Relaxed structures from a DFT study of these cases:
- a 2-atom Co cluster on hydroxylated monoclinic HfO2(-111), with 2.3 terminal OH and 2.3 bridging OH per nm²
- a single Co adatom on hydroxylated monoclinic HfO2(-111), with 2.3 terminal OH and 2.3 bridging OH per nm²
- a 3-atom Co cluster on hydroxylated monoclinic HfO2(-111), with 2.3 terminal OH and 2.3 bridging OH per nm²
- a 4-atom Co cluster on hydroxylated monoclinic HfO2(-111), with 2.3 terminal OH and 2.3 bridging OH per nm²
- a 5-atom Co cluster on hydroxylated monoclinic HfO2(-111), with 2.3 terminal OH and 2.3 bridging OH per nm²
- a 6-atom Co cluster on hydroxylated monoclinic HfO2(-111), with 2.3 terminal OH and 2.3 bridging OH per nm²

They can include metastable forms and reference structures, such as a clean host or a free molecule. Learned potentials proposed many of the starting structures, and made any amorphous part.

A slab (Co4H12Hf36O78, net moment 8 μB), relaxed in rev-vdW-DF2 with the first 45 atoms held:
130
Lattice="11.8704 0 0 -4.9449 11.0328 0 0 0 29.8" pbc="T T F"
H 5.752 0.768 2.002
H 0.146 4.445 2.002
H 6.412 8.123 2.002
O 6.536 0.736 2.554
O 0.931 4.414 2.554
O 7.197 8.091 2.554
H 7.313 2.318 2.788
H 1.708 5.995 2.788
H -3.897 9.673 2.788
O 7.826 3.063 3.194
O 2.221 6.74 3.194
O -3.384 10.418 3.194
O 10.59 0.437 3.717
O 4.985 4.115 3.717
O -0.62 7.792 3.717
O 4.18 0.523 3.891
O -1.425 4.201 3.891
O 4.84 7.878 3.891
O 1.743 1.993 4.308
Hf 9.5 2.306 4.263
O 8.008 5.67 4.308
Hf 3.895 5.984 4.263
O 2.403 9.348 4.308
Hf -1.71 9.662 4.263
Hf 6.26 0.164 4.484
O 8.253 0.694 4.527
Hf 3.756 2.563 4.467
Hf 0.655 3.842 4.484
O 2.648 4.372 4.527
Hf -1.849 6.241 4.467
Hf 6.92 7.519 4.484
O -2.957 8.05 4.527
Hf 4.416 9.918 4.467
Hf 0.508 0.409 4.787
Hf 6.773 4.087 4.787
Hf 1.168 7.764 4.787
O 5.818 2.115 5.187
O 0.212 5.793 5.187
O 6.478 9.47 5.187
O -0.556 2.245 5.378
O 5.71 5.923 5.378
O 0.105 9.6 5.378
O 8.502 3.201 5.728
O 2.897 6.879 5.728
O -2.708 10.556 5.728
O -1.895 6.475 6.445
O 4.348 10.128 6.442
O 3.704 2.787 6.455
O 6.625 0.165 6.809
O 1.025 3.828 6.798
O 7.276 7.504 6.823
O 0.209 0.306 6.958
O 6.472 3.972 6.967
O 0.86 7.649 6.961
Hf 5.496 1.983 7.311
Hf -0.108 5.653 7.306
Hf 6.132 9.338 7.328
O 4.216 0.415 7.593
Hf -0.263 2.291 7.563
O -1.394 4.092 7.567
Hf 6 5.958 7.613
O 4.875 7.751 7.635
Hf 0.393 9.646 7.554
O 9.634 1.686 7.732
O 4.019 5.336 7.704
O -1.572 9.028 7.723
Hf 8.506 3.497 7.763
Hf 2.903 7.145 7.774
Hf -2.702 10.848 7.762
Hf 8.38 0.115 8.037
Hf 2.752 3.793 8.038
Hf -2.851 7.466 8.016
O 1.776 1.801 8.382
O 8.063 5.476 8.367
O 2.409 9.144 8.37
O -3.967 9.315 8.541
O 7.221 1.961 8.581
O 1.612 5.609 8.559
O 4.542 2.941 8.926
O -1.07 6.599 8.908
O 5.168 10.302 8.866
O -0.221 2.718 9.589
O 5.992 6.146 9.65
O 0.371 9.976 9.613
O 3.216 7.154 9.94
O -2.349 10.885 9.945
O 8.833 3.529 9.951
O -3.171 7.363 10.134
O 8.025 0.019 10.151
O 2.433 3.685 10.178
Hf 1.503 1.711 10.518
Hf 7.74 5.351 10.528
Hf 2.1 9.018 10.473
O 0.234 0.155 10.763
O 6.297 8.751 10.824
Hf -3.622 9.333 10.814
Hf 7.62 1.948 10.864
Hf 4.505 3.193 10.896
Hf 2.046 5.652 10.922
Hf -1.125 6.892 10.868
O 0.869 7.478 10.943
Hf 5.175 10.589 10.927
O 5.645 1.38 11.037
Hf -1.236 3.514 11.097
O 6.535 3.749 11.08
O 0.067 5.099 11.055
Hf -0.608 10.806 11.138
Hf 4.997 7.187 11.203
O 9.68 1.639 11.5
O 4.074 5.154 11.547
O -1.588 8.906 11.522
O 3.874 9.013 11.468
O 3.26 1.634 11.643
O -2.334 5.337 11.629
O 6.818 6.377 12.115
O 0.349 2.559 12.187
O 1.081 9.951 12.181
H 1.689 10.551 12.662
H 0.04 1.83 12.772
O -3.896 9.69 12.892
O 7.667 1.563 12.976
O 2.007 5.69 13.02
H 6.79 6.133 13.053
Co 9.359 0.477 13.331
Co 3.743 6.556 13.357
Co 4.291 8.908 13.385
H 6.878 1.63 13.538
H 1.21 5.973 13.497
H -3.249 9.29 13.498
Co 6.106 10.1 13.519

A slab (Co4H12Hf36O78, net moment 6 μB), relaxed in PBEsol with the first 45 atoms held:
130
Lattice="11.8704 0 0 -4.9449 11.0328 0 0 0 29.8" pbc="T T F"
H 5.752 0.768 2.002
H 0.146 4.445 2.002
H 6.412 8.123 2.002
O 6.536 0.736 2.554
O 0.931 4.414 2.554
O 7.197 8.091 2.554
H 7.313 2.318 2.788
H 1.708 5.995 2.788
H -3.897 9.673 2.788
O 7.826 3.063 3.194
O 2.221 6.74 3.194
O -3.384 10.418 3.194
O 10.59 0.437 3.717
O 4.985 4.115 3.717
O -0.62 7.792 3.717
O 4.18 0.523 3.891
O -1.425 4.201 3.891
O 4.84 7.878 3.891
O 1.743 1.993 4.308
Hf 9.5 2.306 4.263
O 8.008 5.67 4.308
Hf 3.895 5.984 4.263
O 2.403 9.348 4.308
Hf -1.71 9.662 4.263
Hf 6.26 0.164 4.484
O 8.253 0.694 4.527
Hf 3.756 2.563 4.467
Hf 0.655 3.842 4.484
O 2.648 4.372 4.527
Hf -1.849 6.241 4.467
Hf 6.92 7.519 4.484
O -2.957 8.05 4.527
Hf 4.416 9.918 4.467
Hf 0.508 0.409 4.787
Hf 6.773 4.087 4.787
Hf 1.168 7.764 4.787
O 5.818 2.115 5.187
O 0.212 5.793 5.187
O 6.478 9.47 5.187
O -0.556 2.245 5.378
O 5.71 5.923 5.378
O 0.105 9.6 5.378
O 8.502 3.201 5.728
O 2.897 6.879 5.728
O -2.708 10.556 5.728
O 3.69 2.78 6.43
O -1.882 6.461 6.441
O 4.37 10.158 6.427
O 6.612 0.165 6.787
O 1.026 3.848 6.817
O 7.284 7.512 6.79
O 0.2 0.301 6.933
O 6.473 3.988 6.948
O 0.872 7.643 6.953
Hf 5.47 1.984 7.298
Hf -0.099 5.651 7.295
Hf 6.152 9.334 7.283
Hf -0.266 2.295 7.539
O 4.868 7.779 7.53
Hf 0.395 9.644 7.543
O 4.212 0.391 7.57
O -1.385 4.096 7.563
Hf 5.993 5.977 7.577
O 9.635 1.698 7.706
Hf 8.506 3.514 7.75
O 4.02 5.364 7.72
Hf 2.914 7.185 7.742
O -1.575 9.017 7.706
Hf -2.703 10.837 7.749
Hf 8.36 0.14 7.971
Hf 2.788 3.777 8.041
Hf -2.849 7.469 7.992
O 8.036 5.49 8.349
O 2.429 9.185 8.321
O 1.732 1.776 8.352
O 7.237 1.968 8.512
O -3.985 9.304 8.508
O 1.643 5.631 8.598
O 4.487 2.887 8.84
O 5.186 10.339 8.841
O -1.051 6.589 8.891
O -0.275 2.647 9.588
O 6.027 6.388 9.571
O 0.392 9.915 9.578
O 8.851 3.548 9.905
O 3.244 7.304 9.862
O -2.389 10.862 9.899
O 8.03 0.036 10.082
O 2.396 3.609 10.142
O -3.149 7.375 10.084
Hf 1.454 1.667 10.475
Hf 7.709 5.423 10.48
Hf 2.156 9.069 10.459
Hf 7.602 2 10.741
O 5.621 1.347 10.829
O 6.512 3.811 10.781
Hf 2.084 5.682 10.758
Hf -1.082 6.901 10.836
O 6.238 8.803 10.824
Hf -3.632 9.291 10.798
Hf 5.142 10.608 10.794
O 0.218 0.115 10.94
Hf 4.511 3.171 10.903
O 0.923 7.485 10.913
O 4.18 5.219 11.03
Hf -1.248 3.503 11.079
Hf 4.954 7.223 11.138
Hf -0.603 10.779 11.078
O 0.126 5.118 11.15
O -1.53 8.908 11.447
O 9.606 1.623 11.457
O -2.327 5.353 11.529
O 3.909 9.128 11.575
O 3.113 1.421 11.711
O 0.377 2.603 12.139
O 6.684 6.413 12.093
O 1.091 9.994 12.136
O 3.141 6.637 12.532
H 7.216 7.18 12.499
H 0.979 3.22 12.617
H 1.574 10.703 12.607
O 7.986 8.653 12.72
O 7.245 2.012 12.858
Co 3.869 4.785 12.966
H 2.707 7.254 13.146
Co 3.557 2.522 13.152
H -3.055 8.595 13.222
H 8.042 1.996 13.414
Co 5.653 2.962 13.448
Co 4.362 3.915 14.856

A slab (Co4H12Hf36O78, net moment 6 μB), relaxed in rev-vdW-DF2 with the first 45 atoms held:
130
Lattice="11.8704 0 0 -4.9449 11.0328 0 0 0 29.8" pbc="T T F"
H 5.752 0.768 2.002
H 0.146 4.445 2.002
H 6.412 8.123 2.002
O 6.536 0.736 2.554
O 0.931 4.414 2.554
O 7.197 8.091 2.554
H 7.313 2.318 2.788
H 1.708 5.995 2.788
H -3.897 9.673 2.788
O 7.826 3.063 3.194
O 2.221 6.74 3.194
O -3.384 10.418 3.194
O 10.59 0.437 3.717
O 4.985 4.115 3.717
O -0.62 7.792 3.717
O 4.18 0.523 3.891
O -1.425 4.201 3.891
O 4.84 7.878 3.891
O 1.743 1.993 4.308
Hf 9.5 2.306 4.263
O 8.008 5.67 4.308
Hf 3.895 5.984 4.263
O 2.403 9.348 4.308
Hf -1.71 9.662 4.263
Hf 6.26 0.164 4.484
O 8.253 0.694 4.527
Hf 3.756 2.563 4.467
Hf 0.655 3.842 4.484
O 2.648 4.372 4.527
Hf -1.849 6.241 4.467
Hf 6.92 7.519 4.484
O -2.957 8.05 4.527
Hf 4.416 9.918 4.467
Hf 0.508 0.409 4.787
Hf 6.773 4.087 4.787
Hf 1.168 7.764 4.787
O 5.818 2.115 5.187
O 0.212 5.793 5.187
O 6.478 9.47 5.187
O -0.556 2.245 5.378
O 5.71 5.923 5.378
O 0.105 9.6 5.378
O 8.502 3.201 5.728
O 2.897 6.879 5.728
O -2.708 10.556 5.728
O 3.686 2.779 6.447
O 4.364 10.153 6.44
O -1.889 6.458 6.457
O 6.616 0.163 6.801
O 1.031 3.847 6.834
O 7.288 7.507 6.806
O 0.197 0.298 6.951
O 6.468 3.984 6.968
O 0.868 7.637 6.973
Hf 5.471 1.987 7.322
Hf -0.1 5.653 7.318
Hf 6.154 9.336 7.304
O 4.211 0.39 7.595
Hf -0.266 2.291 7.564
O -1.386 4.094 7.589
Hf 5.992 5.973 7.605
O 4.867 7.777 7.559
Hf 0.394 9.64 7.567
O 9.633 1.69 7.718
O 4.018 5.355 7.739
O -1.575 9.008 7.722
Hf 8.504 3.507 7.768
Hf 2.913 7.178 7.762
Hf -2.705 10.829 7.769
Hf 8.358 0.129 7.998
Hf -2.852 7.46 8.026
Hf 2.785 3.764 8.074
O 2.431 9.179 8.35
O 1.735 1.771 8.384
O 8.038 5.484 8.383
O 7.232 1.963 8.549
O -3.989 9.298 8.542
O 1.638 5.623 8.64
O 4.49 2.877 8.89
O -1.055 6.574 8.938
O 5.189 10.331 8.881
O -0.279 2.637 9.63
O 6.023 6.375 9.614
O 0.387 9.908 9.617
O 8.856 3.54 9.942
O 3.251 7.301 9.9
O -2.383 10.851 9.935
O 8.025 0.026 10.124
O -3.157 7.365 10.14
O 2.393 3.598 10.198
Hf 1.456 1.656 10.523
Hf 7.708 5.409 10.527
Hf 2.156 9.064 10.505
Hf 7.599 1.989 10.797
O 6.506 3.801 10.836
Hf 2.079 5.673 10.812
Hf 5.142 10.6 10.848
O 5.619 1.337 10.89
Hf -1.087 6.89 10.897
O 6.239 8.782 10.862
Hf -3.633 9.282 10.872
O 0.218 0.106 10.993
Hf 4.503 3.161 10.972
O 0.918 7.48 10.958
Hf -1.251 3.489 11.142
O 4.172 5.209 11.103
Hf -0.605 10.765 11.139
O 0.123 5.104 11.211
Hf 4.945 7.214 11.196
O 9.609 1.607 11.518
O -1.53 8.893 11.516
O -2.34 5.337 11.61
O 3.905 9.124 11.644
O 3.111 1.406 11.776
O 0.378 2.585 12.211
O 6.669 6.379 12.172
O 1.094 9.971 12.207
O 3.118 6.646 12.601
H 7.191 7.111 12.614
H 0.966 3.192 12.714
H 1.585 10.65 12.711
O -3.894 8.72 12.82
O 7.267 2.018 12.927
Co 3.847 4.776 13.075
H 2.682 7.273 13.203
Co 3.552 2.494 13.258
H -3.089 8.692 13.362
H 8.064 1.982 13.482
Co 5.657 2.949 13.569
Co 4.342 3.905 14.985

A slab (Co5H12Hf36O78, net moment 9 μB), relaxed in r2SCAN+rVV10 with the first 45 atoms held:
131
Lattice="11.8704 0 0 -4.9449 11.0328 0 0 0 29.8" pbc="T T F"
H 5.752 0.768 2.002
H 0.146 4.445 2.002
H 6.412 8.123 2.002
O 6.536 0.736 2.554
O 0.931 4.414 2.554
O 7.197 8.091 2.554
H 7.313 2.318 2.788
H 1.708 5.995 2.788
H -3.897 9.673 2.788
O 7.826 3.063 3.194
O 2.221 6.74 3.194
O -3.384 10.418 3.194
O 10.59 0.437 3.717
O 4.985 4.115 3.717
O -0.62 7.792 3.717
O 4.18 0.523 3.891
O -1.425 4.201 3.891
O 4.84 7.878 3.891
O 1.743 1.993 4.308
Hf 9.5 2.306 4.263
O 8.008 5.67 4.308
Hf 3.895 5.984 4.263
O 2.403 9.348 4.308
Hf -1.71 9.662 4.263
Hf 6.26 0.164 4.484
O 8.253 0.694 4.527
Hf 3.756 2.563 4.467
Hf 0.655 3.842 4.484
O 2.648 4.372 4.527
Hf -1.849 6.241 4.467
Hf 6.92 7.519 4.484
O -2.957 8.05 4.527
Hf 4.416 9.918 4.467
Hf 0.508 0.409 4.787
Hf 6.773 4.087 4.787
Hf 1.168 7.764 4.787
O 5.818 2.115 5.187
O 0.212 5.793 5.187
O 6.478 9.47 5.187
O -0.556 2.245 5.378
O 5.71 5.923 5.378
O 0.105 9.6 5.378
O 8.502 3.201 5.728
O 2.897 6.879 5.728
O -2.708 10.556 5.728
O 3.691 2.77 6.432
O -1.896 6.462 6.439
O 4.369 10.142 6.431
O 6.608 0.148 6.812
O 1.02 3.845 6.794
O 7.284 7.507 6.783
O 0.199 0.293 6.945
O 6.472 3.985 6.94
O 0.866 7.654 6.953
Hf 5.465 1.992 7.321
Hf -0.102 5.66 7.294
Hf 6.157 9.33 7.288
Hf -0.268 2.293 7.524
Hf 5.995 5.965 7.539
O 4.218 0.398 7.626
O -1.385 4.095 7.562
O 4.877 7.772 7.564
Hf 0.389 9.638 7.596
O 9.637 1.676 7.698
Hf 8.519 3.504 7.736
O 4.024 5.374 7.701
Hf 2.905 7.179 7.745
O -1.588 9.02 7.691
Hf -2.696 10.832 7.754
Hf 8.36 0.111 7.979
Hf 2.782 3.798 8.02
Hf -2.851 7.466 7.998
O 1.752 1.797 8.331
O 8.037 5.481 8.34
O 2.453 9.157 8.346
O 7.252 1.966 8.502
O 1.621 5.647 8.548
O -3.989 9.287 8.526
O 4.525 2.983 8.843
O -1.067 6.624 8.883
O 5.189 10.29 8.863
O -0.283 2.638 9.559
O 6.036 6.356 9.556
O 0.4 9.834 9.631
O 8.85 3.55 9.891
O 3.211 7.225 9.915
O -2.415 10.849 9.896
O 8.033 0.001 10.095
O 2.418 3.708 10.113
O -3.194 7.343 10.118
Hf 1.427 1.675 10.42
Hf 7.762 5.393 10.472
Hf 2.128 9.031 10.489
O 5.635 1.378 10.731
Hf 7.584 1.977 10.715
O 6.533 3.818 10.842
Hf 2.018 5.632 10.822
Hf -1.102 6.882 10.839
Hf -3.57 9.319 10.814
Hf 5.147 10.581 10.808
O 0.202 0.125 10.874
Hf 4.526 3.23 10.929
O 0.042 5.074 10.974
Hf 5.017 7.196 11.033
O 6.32 8.781 10.967
Hf -1.265 3.477 11.062
O 0.927 7.451 11.053
Hf -0.643 10.86 11.149
O 9.628 1.585 11.425
O 3.209 1.66 11.361
O 4.078 5.341 11.42
O -1.531 8.841 11.358
O -2.349 5.32 11.579
O 3.934 9.035 11.564
O 0.405 2.613 12.109
O 6.613 6.274 12.128
O 1.273 10.102 12.198
H 1.863 10.856 12.379
H 0.998 3.217 12.587
H 6.318 5.553 12.708
O 7.27 1.819 12.81
O 2.066 5.187 12.901
O -3.657 9.299 12.912
Co 3.486 1.632 13.314
Co 3.73 4.048 13.278
H 7.35 9.35 13.331
H 8.061 1.791 13.357
Co 5.503 2.548 13.542
H 1.297 5.255 13.471
Co -2.167 10.383 13.477
Co -0.013 10.958 13.67

A slab (Co5H12Hf36O78, net moment 9 μB), relaxed in r2SCAN+rVV10 with the first 45 atoms held:
131
Lattice="11.8704 0 0 -4.9449 11.0328 0 0 0 29.8" pbc="T T F"
H 5.752 0.768 2.002
H 0.146 4.445 2.002
H 6.412 8.123 2.002
O 6.536 0.736 2.554
O 0.931 4.414 2.554
O 7.197 8.091 2.554
H 7.313 2.318 2.788
H 1.708 5.995 2.788
H -3.897 9.673 2.788
O 7.826 3.063 3.194
O 2.221 6.74 3.194
O -3.384 10.418 3.194
O 10.59 0.437 3.717
O 4.985 4.115 3.717
O -0.62 7.792 3.717
O 4.18 0.523 3.891
O -1.425 4.201 3.891
O 4.84 7.878 3.891
O 1.743 1.993 4.308
Hf 9.5 2.306 4.263
O 8.008 5.67 4.308
Hf 3.895 5.984 4.263
O 2.403 9.348 4.308
Hf -1.71 9.662 4.263
Hf 6.26 0.164 4.484
O 8.253 0.694 4.527
Hf 3.756 2.563 4.467
Hf 0.655 3.842 4.484
O 2.648 4.372 4.527
Hf -1.849 6.241 4.467
Hf 6.92 7.519 4.484
O -2.957 8.05 4.527
Hf 4.416 9.918 4.467
Hf 0.508 0.409 4.787
Hf 6.773 4.087 4.787
Hf 1.168 7.764 4.787
O 5.818 2.115 5.187
O 0.212 5.793 5.187
O 6.478 9.47 5.187
O -0.556 2.245 5.378
O 5.71 5.923 5.378
O 0.105 9.6 5.378
O 8.502 3.201 5.728
O 2.897 6.879 5.728
O -2.708 10.556 5.728
O 3.689 2.778 6.434
O -1.886 6.455 6.441
O 4.368 10.145 6.427
O 6.609 0.169 6.784
O 1.026 3.843 6.814
O 7.284 7.508 6.792
O 0.196 0.296 6.937
O 6.47 3.988 6.952
O 0.864 7.642 6.955
Hf 5.466 1.994 7.308
Hf -0.095 5.652 7.3
Hf 6.155 9.334 7.29
Hf -0.265 2.289 7.543
O 4.873 7.778 7.547
Hf 0.391 9.644 7.54
O 4.212 0.398 7.581
O -1.379 4.093 7.57
Hf 5.986 5.975 7.587
O 9.633 1.69 7.693
Hf 8.516 3.507 7.739
O 4.021 5.366 7.714
Hf 2.913 7.186 7.744
O -1.578 9.017 7.699
Hf -2.701 10.841 7.751
Hf 8.358 0.129 7.959
Hf 2.784 3.779 8.043
Hf -2.846 7.467 7.985
O 1.739 1.774 8.349
O 8.047 5.482 8.341
O 2.423 9.187 8.309
O 7.238 1.969 8.511
O -3.986 9.302 8.518
O 1.643 5.633 8.591
O 5.194 10.343 8.846
O 4.5 2.915 8.861
O -1.06 6.592 8.89
O -0.283 2.616 9.592
O 6.052 6.374 9.595
O 0.388 9.926 9.573
O 8.853 3.545 9.895
O 3.244 7.326 9.856
O -2.395 10.861 9.902
O 8.022 0.028 10.064
O 2.384 3.599 10.127
O -3.159 7.359 10.088
Hf 7.744 5.393 10.447
Hf 1.463 1.668 10.486
Hf 2.142 9.076 10.457
Hf 7.589 1.975 10.717
O 5.602 1.368 10.811
O 6.527 3.805 10.819
Hf 2.057 5.668 10.783
Hf -1.091 6.902 10.837
O 6.234 8.772 10.835
Hf -3.638 9.279 10.799
Hf 5.147 10.608 10.801
Hf 4.49 3.194 10.931
O 0.901 7.49 10.889
O 0.227 0.098 10.967
O 4.159 5.242 10.974
Hf -1.244 3.492 11.084
O 0.097 5.111 11.116
Hf 4.909 7.227 11.129
Hf -0.609 10.794 11.072
O 9.607 1.613 11.442
O -1.545 8.915 11.44
O -2.342 5.345 11.547
O 3.903 9.145 11.574
O 3.156 1.472 11.683
O 0.391 2.61 12.135
O 1.088 10.012 12.127
O 6.705 6.376 12.183
O 3.064 6.726 12.487
H 7.23 7.171 12.535
H 1.004 3.222 12.601
H 1.579 10.719 12.578
O 7.974 8.61 12.724
O 7.233 1.674 12.82
Co 3.746 4.871 12.972
H 2.653 7.354 13.088
H 8.039 1.696 13.348
Co 3.508 2.637 13.293
H -3.095 8.565 13.253
Co 5.785 2.798 13.502
Co 5.986 5.084 13.53
Co 4.556 3.963 14.954

A slab (Co5H12Hf36O78, net moment 9 μB), relaxed in r2SCAN+rVV10 with the first 45 atoms held:
131
Lattice="11.8704 0 0 -4.9449 11.0328 0 0 0 29.8" pbc="T T F"
H 5.752 0.768 2.002
H 0.146 4.445 2.002
H 6.412 8.123 2.002
O 6.536 0.736 2.554
O 0.931 4.414 2.554
O 7.197 8.091 2.554
H 7.313 2.318 2.788
H 1.708 5.995 2.788
H -3.897 9.673 2.788
O 7.826 3.063 3.194
O 2.221 6.74 3.194
O -3.384 10.418 3.194
O 10.59 0.437 3.717
O 4.985 4.115 3.717
O -0.62 7.792 3.717
O 4.18 0.523 3.891
O -1.425 4.201 3.891
O 4.84 7.878 3.891
O 1.743 1.993 4.308
Hf 9.5 2.306 4.263
O 8.008 5.67 4.308
Hf 3.895 5.984 4.263
O 2.403 9.348 4.308
Hf -1.71 9.662 4.263
Hf 6.26 0.164 4.484
O 8.253 0.694 4.527
Hf 3.756 2.563 4.467
Hf 0.655 3.842 4.484
O 2.648 4.372 4.527
Hf -1.849 6.241 4.467
Hf 6.92 7.519 4.484
O -2.957 8.05 4.527
Hf 4.416 9.918 4.467
Hf 0.508 0.409 4.787
Hf 6.773 4.087 4.787
Hf 1.168 7.764 4.787
O 5.818 2.115 5.187
O 0.212 5.793 5.187
O 6.478 9.47 5.187
O -0.556 2.245 5.378
O 5.71 5.923 5.378
O 0.105 9.6 5.378
O 8.502 3.201 5.728
O 2.897 6.879 5.728
O -2.708 10.556 5.728
O 3.714 2.78 6.433
O -1.9 6.467 6.43
O 4.356 10.137 6.434
O 6.626 0.157 6.799
O 1.013 3.829 6.779
O 7.273 7.512 6.801
O 0.203 0.303 6.946
O 0.86 7.658 6.939
O 6.475 3.974 6.955
Hf 5.506 1.978 7.293
Hf -0.112 5.661 7.289
Hf 6.131 9.344 7.317
Hf -0.268 2.287 7.545
Hf 0.387 9.647 7.534
O 4.223 0.418 7.575
O -1.39 4.096 7.569
Hf 6 5.967 7.578
O 4.879 7.753 7.583
O 9.63 1.68 7.714
Hf 8.516 3.497 7.747
O 4.034 5.345 7.701
O -1.583 9.047 7.69
Hf -2.696 10.864 7.741
Hf 2.915 7.161 7.754
Hf 8.388 0.1 8.025
Hf 2.758 3.792 7.978
Hf -2.851 7.481 7.98
O 1.776 1.809 8.337
O 8.048 5.484 8.339
O 2.404 9.149 8.346
O 7.236 1.947 8.548
O 1.63 5.625 8.491
O -3.969 9.324 8.516
O -1.072 6.67 8.843
O 4.542 2.939 8.868
O 5.149 10.262 8.867
O -0.244 2.652 9.553
O 6.018 6.261 9.618
O 0.378 9.977 9.585
O 8.834 3.555 9.908
O 3.223 7.187 9.903
O -2.357 10.905 9.903
O 2.44 3.682 10.077
O -3.176 7.371 10.095
O 3.088 11.021 10.153
Hf 2.098 9.023 10.443
Hf 1.478 1.724 10.477
Hf 7.761 5.374 10.48
O 0.215 0.16 10.712
Hf -3.612 9.358 10.736
Hf 7.622 1.971 10.783
Hf 4.501 3.229 10.818
O 0.01 5.112 10.755
Hf 2.006 5.621 10.796
Hf -1.115 6.91 10.802
O 6.515 3.779 10.904
O 0.89 7.468 10.931
O 6.295 8.751 10.865
Hf 5.178 10.587 10.937
O 5.65 1.408 10.982
Hf -1.229 3.532 11.04
Hf -0.609 10.842 11.078
Hf 5.015 7.142 11.163
O 9.707 1.642 11.385
O 4.074 5.229 11.408
O -1.578 8.924 11.416
O 3.263 1.676 11.559
O -2.328 5.366 11.575
O 3.816 8.886 11.556
O 0.436 2.724 12.087
O 6.739 6.27 12.097
O 1.051 9.97 12.126
H 0.955 3.449 12.518
O 1.712 5.084 12.73
H 1.633 10.504 12.687
O -3.711 9.836 12.791
O 7.721 1.834 12.875
H 7.043 6.631 12.936
Co 9.329 0.687 13.259
H 2.481 5.11 13.306
H -3.061 9.39 13.342
Co 4.284 9.357 13.296
H 6.964 1.884 13.462
Co 6.398 10.091 13.576
Co 5.458 8.155 14.771
Co 4.829 10.443 15.212

A slab (Co5H12Hf36O78, net moment 9 μB), relaxed in r2SCAN+rVV10 with the first 45 atoms held:
131
Lattice="11.8704 0 0 -4.9449 11.0328 0 0 0 29.8" pbc="T T F"
H 5.752 0.768 2.002
H 0.146 4.445 2.002
H 6.412 8.123 2.002
O 6.536 0.736 2.554
O 0.931 4.414 2.554
O 7.197 8.091 2.554
H 7.313 2.318 2.788
H 1.708 5.995 2.788
H -3.897 9.673 2.788
O 7.826 3.063 3.194
O 2.221 6.74 3.194
O -3.384 10.418 3.194
O 10.59 0.437 3.717
O 4.985 4.115 3.717
O -0.62 7.792 3.717
O 4.18 0.523 3.891
O -1.425 4.201 3.891
O 4.84 7.878 3.891
O 1.743 1.993 4.308
Hf 9.5 2.306 4.263
O 8.008 5.67 4.308
Hf 3.895 5.984 4.263
O 2.403 9.348 4.308
Hf -1.71 9.662 4.263
Hf 6.26 0.164 4.484
O 8.253 0.694 4.527
Hf 3.756 2.563 4.467
Hf 0.655 3.842 4.484
O 2.648 4.372 4.527
Hf -1.849 6.241 4.467
Hf 6.92 7.519 4.484
O -2.957 8.05 4.527
Hf 4.416 9.918 4.467
Hf 0.508 0.409 4.787
Hf 6.773 4.087 4.787
Hf 1.168 7.764 4.787
O 5.818 2.115 5.187
O 0.212 5.793 5.187
O 6.478 9.47 5.187
O -0.556 2.245 5.378
O 5.71 5.923 5.378
O 0.105 9.6 5.378
O 8.502 3.201 5.728
O 2.897 6.879 5.728
O -2.708 10.556 5.728
O 3.705 2.79 6.425
O -1.919 6.453 6.433
O 4.381 10.135 6.443
O 6.622 0.152 6.79
O 1.005 3.837 6.783
O 7.292 7.526 6.816
O 6.461 3.977 6.935
O 0.864 7.663 6.949
O 0.208 0.284 6.957
Hf 5.493 1.98 7.289
Hf -0.135 5.664 7.3
Hf 6.169 9.332 7.306
O 4.21 0.421 7.549
Hf -0.268 2.282 7.543
Hf 5.996 5.968 7.537
O -1.387 4.071 7.589
O 4.883 7.775 7.571
Hf 0.385 9.648 7.575
O 9.635 1.662 7.699
Hf 8.511 3.484 7.75
O 4.025 5.372 7.694
Hf 2.905 7.193 7.746
O -1.588 9.035 7.709
Hf -2.689 10.855 7.748
Hf 8.361 0.112 7.992
Hf 2.751 3.811 7.961
Hf -2.827 7.454 8.044
O 1.77 1.821 8.322
O 8.006 5.456 8.348
O 2.436 9.166 8.347
O 7.23 1.951 8.505
O 1.628 5.648 8.505
O -3.962 9.305 8.614
O 4.527 2.992 8.834
O -1.109 6.58 8.848
O 5.218 10.288 8.894
O -0.271 2.54 9.586
O 5.985 6.299 9.579
O 0.423 10.037 9.572
O 8.831 3.512 9.907
O 3.241 7.224 9.9
O -2.365 10.967 9.873
O 8.052 0.012 10.092
O 2.406 3.71 10.065
O -3.204 7.283 10.155
Hf 1.499 1.71 10.467
Hf 7.713 5.349 10.476
Hf 2.104 9.086 10.479
Hf 1.994 5.668 10.731
O 5.584 1.441 10.808
Hf 7.579 1.93 10.81
Hf 4.488 3.269 10.786
O 0.001 5.026 10.836
O 0.897 7.477 10.778
Hf -3.525 9.354 10.818
Hf 5.183 10.572 10.844
O 6.492 3.781 10.92
Hf -1.107 6.838 10.897
O 0.274 0.118 10.97
Hf -1.265 3.414 11.073
Hf 5.017 7.179 11.068
O 6.371 8.782 11.078
O -1.429 8.873 11.062
Hf -0.646 10.921 11.116
O 9.684 1.549 11.444
O 3.997 5.284 11.424
O 3.927 9.028 11.547
O 3.255 1.802 11.557
O 9.399 5.139 11.715
O 0.434 2.644 12.138
O 6.597 6.239 12.104
O 1.051 10.058 12.106
H 0.916 3.328 12.621
O -2.297 10.428 12.555
H 1.568 10.772 12.551
O 7.319 1.375 12.745
H 7.194 6.771 12.701
O 1.662 5.668 12.833
Co -1.755 8.464 12.997
H 2.265 0.031 13.168
H 8.115 1.344 13.282
Co -2.222 6.224 13.273
H 2.448 5.62 13.386
Co 0.015 6.573 13.482
Co 8.25 7.849 14.238
Co -1.478 7.455 15.058
